First-principles data

formula & space group & case & theory & result \\
\hline
B1 silver chloride & - & -0.8% uniaxial strain parallel to [111] & GFN1-xTB (tight binding) & E(ε) − E(0) 0.027 meV atom⁻¹; uniaxial stress (+ tensile, − compressive) -0.062 GPa \\
PbSiCSn & R3m & - & LDA & volume 20.8 Å^3/atom \\